| crystal | space group | case | theory | remark | result |
|---|---|---|---|---|---|
| zinc-blende-type GaN alloyed with Dy at a cation fraction of 25% | - | stress-free, one quasi-random Ga36Dy12N48 cell | r²SCAN+rVV10 | not checked against measurements | cell parameter a 4.676 Å |
| 4-layer stack of InSe in AbbA BccB AbbA BccB stacking | - | sites lettered from the bottom, anions in capitals | DFT (LDA) | not checked against measurements | cell parameter a (kept at the isolated-layer value) 3.951 Å; electrostatic potential difference (vacuum above minus vacuum below) -12.6 mV; vertical 2D polarization (up is positive) -0.112 pC/m |
| amorphous multicomponent oxide with In, Ga and Zn cations in a mole ratio of 3:1:2 | - | Zn atom (bonded to 4 O; to 5 O without the defect; 3.26 Å from the defect) at interstitial H (charge -1; as a hydroxyl; nearest metals In at 2.7 Å, In at 2.8 Å, In at 2.8 Å, Ga at 2.9 Å and Zn at 3.3 Å) | DFT-r2SCAN | such values missed their lab check; a learned potential made the glass; it may ionize in a larger cell; metals trap two of the electrons, and in HSE06 such forms are almost never as stable as charge +1 | C_Q(⁶⁷Zn) 18.5 MHz; ηQ 0.40 |
| the reaction SiClN(CH3)2* → SiN(CH3)2* + Cl* on Mo/Si-terminated tetragonal MoSi2(110) | - | - | r²SCAN+rVV10//rev-vdW-DF2 | not checked against measurements | reaction energy for separately adsorbed reactants and products 0.07 eV |
| free pair of neutral carbon and tantalum atoms | - | lowest electronic state found, the interaction energy over the bare nuclei's repulsion | scalar-relativistic r²SCAN | not checked against measurements | screening function at an interatomic distance of 0.2 Å 0.222; screening function at an interatomic distance of 0.25 Å 0.169; screening function at an interatomic distance of 0.3 Å 0.132; screening function at an interatomic distance of 0.35 Å 0.104; screening function at an interatomic distance of 0.4 Å 0.0819; screening function at an interatomic distance of 0.45 Å 0.0653 |
| aqueous half-reaction [Sn(C6H4O2)(OH)2(H2O)2] + 2 H⁺ + 2 e⁻ ⇌ [Sn(C6H4O2)(H2O)2] + 2 H2O | - | ligand, in any protonation state: catecholate | LC-ωPBE-D3(BJ)/SMD//B3LYP-D4 with no outer waters | the same calculation in ωB97M-V/SMD missed its lab check; the method's mean absolute error on like measurements is 0.44 V | standard-state reduction potential referenced to SHE 0.23 V |
| gas-phase silylation reaction GeH₄ + SiH₄ → GeH₃SiH₃ + H₂ | - | - | transition-state theory with Eckart tunneling on PW6B95-D3(BJ)//ωB97X-D3(BJ) | not checked against measurements | log10(k∞/cm³ molecule⁻¹ s⁻¹) at 100 °C -49.8; log10(k∞/cm³ molecule⁻¹ s⁻¹) at 200 °C -42.0; log10(k∞/cm³ molecule⁻¹ s⁻¹) at 300 °C -36.6; log10(k∞/cm³ molecule⁻¹ s⁻¹) at 400 °C -32.8 |
| low-density non-crystalline InGaZnO₄ (mass density 4.75 g/cm³) | - | O atom (bonded to 1 In, 2 Ga and 1 Zn; to 2 Ga and 1 Zn without the defect; 3.72 Å from the defect) at an O vacancy (charge +2; the missing O was bonded to 2 In, 1 Ga and 1 Zn; nearest metals Ga at 2.1 Å, In at 2.2 Å, In at 2.7 Å, Zn at 2.9 Å and Ga at 3.1 Å) | HSE06 on r²SCAN geometries | such values missed their lab check; a learned potential made the glass; includes a lasting rearrangement of the glass | ¹⁷O C_Q -3.81 MHz |
| osmium (Os) | #194 | Ir_Os at the (0001) I2 stacking fault | RPBE on r²SCAN geometries | not checked against measurements | segregation energy at the site closest to the fault plane (negative = bound) -0.179 eV |
| an isolated pair of neutral Ar and Pb atoms | - | lowest electronic state found, positive if the Pb end is positive | scalar-relativistic r²SCAN | - | dipole moment with the atoms 1.3 Å apart -4.18 D; dipole moment with the atoms 1.4 Å apart -4.52 D; dipole moment with the atoms 1.5 Å apart -4.63 D; dipole moment with the atoms 1.6 Å apart -4.56 D; dipole moment with the atoms 1.8 Å apart -4.08 D; dipole moment with the atoms 2 Å apart -3.40 D |
| interstitial H near the Si₀.₇₅Ge₀.₂₅/Si(001) heterointerface, Si₀.₇₅Ge₀.₂₅ coherent with the Si substrate | - | 8.3 Å into the Si0.75Ge0.25 from interface 1, bonded to 2 Si at charge +1, bonded to 1 Si at charge -1, Fermi level at the VBM of Si0.75Ge0.25, against H2 molecules | DFT-HSE06 | one site in one model; not checked against measurements | formation energy (q = +1) 1.10 eV; formation energy (q = 0) 1.81 eV; formation energy (q = -1) 2.02 eV |
| the gas-phase dissociation GeH3(OiPr) → GeH3 + OiPr | - | - | r²SCAN-D4//ωB97X-D3(BJ) | not checked against measurements | bond dissociation energy at 0 K 3.49 eV |